Computed values

near-interface N vacancy in SiO2/GaN(1-100), d = 4.4 Å from interface 1 into GaN, NN: 4 Ga by HSE06 (remark: one site in one model) => total spin moment in charge state +1 0.00 μB, shortest Ga···Ga separation across the vacancy, charge state +1 3.22 angstrom
interstitial H near the interface of amorphous Al2O3 on amorphous Si3N4, 2.3 Å into the amorphous Si3N4 from interface 2, bonded to 1 N at charge +1, bonded to 1 Al + 1 Si at charge -1 by HSE06 (remark: one site in one model; the H stays a proton, with its electrons on the stack's own atoms) => total spin moment in charge state 0 1 μB, shortest bond length of the H atom, to N, charge state 0 1.052 angstrom, IAO charge of the H atom, charge state 0 0.26 e, highest Hirshfeld atomic spin density, on Si, q = 0 0.36 μB
interface-adjacent In vacancy in the Al2O3/In0.5Ga0.5As(001) heterostructure with a cation-terminated In0.5Ga0.5As surface, interface 2: lower cation-terminated In0.5Ga0.5As(001) against Al2O3, depth in In0.5Ga0.5As: 0.3 Å, nearest neighbors of site: 2 As + 3 O by HSE06 (remark: one site in one model) => total spin moment in charge state -3 0.00 μB, shortest O···O separation across the vacancy, charge state -3 3.01 angstrom
O vacancy in the near-interface region of amorphous Al2O3 on a single WSe2 layer, at a depth of 2.5 Å in amorphous Al2O3 from interface 2, 3-fold coordinated by Al by HSE06+D3(BJ) (remark: one site in one model) => total spin moment in charge state 0 0.00 μB, shortest Al···Al separation across the vacancy, charge state 0 2.71 angstrom
interstitial O atom near the interface of a GeO2 layer on Ge(001), 0.6 Å inside a-GeO2 from interface 1, Ge coordination number 2 (q = 0) and 2 (q = -2) by HSE06 (remark: one site in one model) => total spin moment in charge state -2 0.00 μB, shortest bond length of the O atom, to Ge, charge state -2 1.710 angstrom, IAO charge of the O atom, charge state -2 -0.84 e
one H atom on free-standing monolayer 1H-WSe2 with one Se vacancy in the upper face, where it lands from above by RPBE-D3(0) on r2SCAN+rVV10 geometries => total spin magnetic moment 1 μB
W on Si's site near the interface of SiO2 on Si(001) (model 3), at a depth of 1.4 Å in amorphous SiO2 from interface 2, 4-fold coordinated by O by HSE06 (remark: one site in one model) => total spin moment in charge state -1 1 μB, shortest bond length of the W atom, to O, charge state -1 1.706 angstrom, IAO charge of the W atom, charge state -1 1.48 e, highest Hirshfeld atomic spin density, on W, q = -1 0.74 μB
an O vacancy with added N near the interface of monoclinic HfO2(001) on amorphous SiO2, 0.8 Å into the monoclinic HfO2 from interface 2 by HSE06 (remark: one site in one model; the passivant doesn't stay bonded at the defect) => total spin moment in charge state +4 1 μB, shortest bond length of the N atom, to O, charge state +4 1.134 angstrom, IAO charge of the N atom, charge state +4 0.17 e, highest Hirshfeld atomic spin density, on N, q = +4 0.53 μB
O_i point defect near the interface of a-HfO2 on a-Al2O3, on the a-Al2O3 side, 5.1 Å from interface 2, bonds: 2 O at charge +2, 3 Al at charge -2 by HSE06 (remark: one site in one model; the defect moves or rebonds away from this site) => total spin moment in charge state -1 1 μB, shortest bond length of the O atom, to Al, charge state -1 1.797 angstrom, IAO charge of the O atom, charge state -1 -0.89 e, highest Hirshfeld atomic spin density, on O, q = -1 0.71 μB
O vacancy near the a-Al2O3/SnO(001) interface, at a depth of 0.8 Å in amorphous Al2O3 from interface 2, 2-fold coordinated by Al by HSE06+D3(BJ) (remark: one site in one model) => total spin moment in charge state +1 1 μB, shortest Al···Al separation across the vacancy, charge state +1 3.09 angstrom, highest Hirshfeld atomic spin density, on Al, q = +1 0.37 μB
O vacancy with 2 N in place of 2 O beside it near the interface of amorphous Al2O3 on β-Ga2O3(-201), in the amorphous Al2O3, 1.1 Å away from interface 1 by HSE06 (remark: one site in one model; the defect moves or rebonds away from this site) => total spin moment in charge state 0 0.00 μB
N_3≡B configuration, B substituting for the dangling-bond Si, near the interface of Si3N4 on the polar GaN faces, interface 2 between GaN (N face, (000-1)) and amorphous Si3N4, 1.0 Å into the Si3N4 by HSE06 (remark: one site in one model) => total spin moment in charge state 0 0.00 μB, shortest bond length of the B atom, to N, charge state 0 1.484 angstrom, IAO charge of the B atom, charge state 0 0.45 e
N vacancy near the interface of SiO2 on Si3N4 (model 2), at a depth of 4.9 Å in amorphous Si3N4 from interface 2, 3-fold coordinated by Si by HSE06 (remark: one site in one model) => total spin moment in charge state -3 0.00 μB, shortest Si···Si separation across the vacancy, charge state -3 2.29 angstrom
an O vacancy near the interface of HfO2/SiO2 on Si(110), 1.9 Å into the amorphous SiO2 from interface 1, the upper (110) face of Si against SiO2, at a site bonded to 2 Si by HSE06 (remark: one site in one model) => total spin moment in charge state +1 1 μB, shortest Si···Si separation across the vacancy, charge state +1 3.95 angstrom, highest Hirshfeld atomic spin density, on Si, q = +1 0.52 μB
O vacancy near the monoclinic-ZrO2(001)/amorphous-SiO2 interface, depth 1.8 Å into m-ZrO2 measured from interface 2, 3 Zr neighbours by HSE06 (remark: one site in one model) => total spin moment in charge state 0 0.00 μB, shortest Zr···Zr separation across the vacancy, charge state 0 3.46 angstrom
V_O + H near the interface of a-Al2O3 on a-SiO2, in the amorphous Al2O3, 1.2 Å away from interface 2 by HSE06 (remark: one site in one model; the passivant doesn't stay bonded at the defect) => total spin moment in charge state +2 1 μB, shortest bond length of the H atom, to O, charge state +2 0.970 angstrom, IAO charge of the H atom, charge state +2 0.41 e, highest Hirshfeld atomic spin density, on Si, q = +2 0.69 μB